DFT results

magnesium zinc silicide (Mg2ZnSi) (space group Amm2, orthorhombic), (010) surface plane, 5.8 Å thin film by HISS => average DOS within approximately ±0.2 eV of the Fermi level 0.335 states/eV per atom